Calculated properties

compound & space group & system & method & remark & result \\
\hline
uncovered (0001) face of ruthenium & - & band of the scissor of CH2 bonded to C and three Ru (2 modes per cell) at the reacting site after the step ZnEt* → Zn* + Et* (earlier: ZnEt2 dissociates at its bond to Et), supercell cross-section 1.0 nm² & DFT (PBEsol) & not checked against measurements; the product may have lower forms & IR intensity per cell with the field normal to the surface 0.1 km/mol \\
bare anatase-phase TiO$_2$ (101) substrate & - & surface Ti atom (bonded to 5 O and H; 0.8 Å below the adsorbate-free surface's top heavy atom) beside intact adsorbed SiHMe3, at a coverage of 0.86/nm² & r²SCAN on r²SCAN+rVV10 geometries & - & atoms-in-molecules (AIM) charge on Ti in the ground state 2.26 e; q$_{Bader}$(Ti) with the core hole (hole charge included) 2.06 e \\
Ga_As point defect close to the Al$_2$O$_3$/GaAs(001) interface, As-terminated on the GaAs side & - & 9.4 Å into the GaAs from interface 2, the lower As-terminated (001) face of GaAs against Al2O3, at a site bonded to 4 Ga & TASK & one site in one model; not converged with the cell's size; the same calculation in HSE06 missed its lab check & spacing of the (q/q−1) and (q+1/q) charge transition levels, U_eff = ε(q/q−1) − ε(q+1/q), at q = +1 0.30 eV; spacing of the (q/q−1) and (q+1/q) charge transition levels, U_eff = ε(q/q−1) − ε(q+1/q), at q = 0 0.38 eV; spacing of the (q/q−1) and (q+1/q) charge transition levels, U_eff = ε(q/q−1) − ε(q+1/q), at q = -1 0.40 eV \\
gaseous Cu(CH3N(CH3)CH2CH(CH2)O)(dmap) & - & dmap: 1-dimethylamino-2-propoxide & r²SCAN-D4//ωB97X-D3(BJ) & a species has a lower, rearranged form & triplet energy relative to the singlet state 42.9 kJ/mol \\
formation of HCOO* and H* from HCOOH* on the Ir(111) slab with EtCp preadsorbed at a surface density of 1.2 nm⁻² & - & cell cross-section 1.61 nm^2 & r²SCAN+rVV10//rev-vdW-DF2 & the same calculation in rev-vdW-DF2 missed its lab check on clean surfaces' barriers; any barrier to entering the layer is left out & transition-state energy referenced to the vapour-phase reactant -0.66 eV \\
cubic diamond (C) & - & substitutional Mg complexed with a C interstitial, charge -1, spin 1/2, about Cs symmetry, nucleus: C with 4 C at 1.50 to 1.56 Å, 2.17 Å from the atom with the most spin, mean of 2 alike & PBEsol on HSE06 geometries & - & isotropic HFCC for ¹³C 40.8 MHz; dipolar ¹³C hyperfine coupling constant T (A∥ = a$_{iso}$ + 2T) 3.91 MHz; atomic spin population (Voronoi partitioning) 0.035 electrons \\
NO(ads) on clean Pd(111) & - & molecular adsorption, coverage 0.95 nm⁻² & RPBE & - & minimum N-Pd distance between adsorbate N and surface Pd 2.04 Å \\
amorphous In-Ga-O with In:Ga = 1:2 & - & Ga atom (bonded to 5 O; to 4 O without the defect; 3.01 Å from the defect) at an O vacancy holding two H (charge 0; as two H on metals; the missing O was bonded to 3 Ga; nearest metals Ga at 1.9 Å, Ga at 2.3 Å, Ga at 2.7 Å, Ga at 3.0 Å and Ga at 3.3 Å) & LAK on r²SCAN geometries & such values missed their lab check; a learned potential made the glass; includes a lasting rearrangement of the glass & C_Q (e²qQ/h) of ⁷¹Ga 31.2 MHz \\
Hf(CH$_3$O) + H → Hf + CH$_3$OH, all adsorbed, on Si-terminated HfSi(210) (axes b < c < a) & - & - & rev-vdW-DF2 & this method missed its lab check; the saddle is only one stage's, and another may be higher; the barrier may be too low, as DFT didn't follow the whole path; DFT didn't follow the whole path & E$_{act}$ vs. separately adsorbed reactants 2.35 eV \\
the reaction CH2OH* → HCHO* + H* on Rh(100) & - & - & r²SCAN+rVV10//rev-vdW-DF2 & not checked against measurements & reaction energy E$_{rxn}$, non-interacting separate adsorbates -0.64 eV \\
alpha-quartz SiO$_2$ & P3$_2$21 & substitutional N on the O site complexed with an interstitial H atom, overall spin moment 1 μB when the defect charge is -1, 0 μB when it is -2, metastable arrangement when it is -2 & r2SCAN meta-GGA & one charge is never the lowest (negative U); the pair isn't bound at some charges; such energies were too low in their lab check & Franck-Condon photoionization energy for electron release from charge -2 3.31 eV; classical (Franck-Condon) emission energy for radiative hole capture at charge -2 3.30 eV \\
gaseous Cu(O2CH) & - & name: (formato)copper & binary-encounter-Bethe (BEB) theory on G0W0 levels//ωB97X-D3(BJ) & not checked against measurements & k$_{ion}$ (Maxwellian electrons, k$_{BT}$ = 2 eV) 1.9e-16 m³/s; k$_{ion}$ (Maxwellian electrons, k$_{BT}$ = 3 eV) 1.5e-15 m³/s; k$_{ion}$ (Maxwellian electrons, k$_{BT}$ = 5 eV) 1e-14 m³/s; k$_{ion}$ (Maxwellian electrons, k$_{BT}$ = 10 eV) 5.4e-14 m³/s \\
V_O near the a-Al$_2$O$_3$/bixbyite-In$_2$O$_3$(001) interface & - & mixed Al/In coordination (2 Al, 2 In), 0.0 Å inside a-Al$_2$O$_3$ from interface 2 & HSE06 hybrid DFT & one site in one model & M$_{tot}$ (spin) for charge state +2 0.00 μB; min. Al-In distance across vacancy (charge state +2) 4.32 Å \\
Cu(C2H4) adsorbed on Al/Cu-terminated θ-CuAl2(101) & - & - & RPBE//rev-vdW-DF2 & the same calculation in rev-vdW-DF2 missed its lab check & formation energy (reference species: Cu(s), CH$_4$(g), H$_2$(g)) 2.22 eV \\
elementary step CH$_2$CH* → CH$_2$* + CH* over Al/Cu-terminated η2-CuAl(001) with lattice axes ordered b < c < a & - & - & harmonic transition-state theory on RPBE//rev-vdW-DF2 & - & 200 °C forward rate constant, log10(k/s⁻¹) -5.3; 300 °C forward rate constant, log10(k/s⁻¹) -2.1; 400 °C forward rate constant, log10(k/s⁻¹) 0.2; log10 of the site-normalized backward rate constant in s⁻¹ at unit coverages, 300 °C -2.5 \\
HfSiO$_4$ glass & - & reaction Si-O + CH3OH → Si-OCH3 + H-O of one molecule with one Si-O bond, at one 1.62 Å bond between the attacked Si (bonded to 4 O) and the leaving O (bonded to 1 Si and 2 Hf, at 93° and 171° to the bond), selected for its low transition state & r²SCAN+rVV10 & this method missed its lab check on reaction energies; a learned potential made the glass; other bonds change too; the search is unsure in glasses with a metal; the attacked bond doesn't fully break & reaction free energy ΔG (T = 25 °C, p = 1 bar for each gas) 0.48 eV; reaction free energy ΔG (T = 400 °C, p = 1 bar for each gas) 1.20 eV; reaction free energy ΔG (T = 900 °C, p = 1 bar for each gas) 2.12 eV \\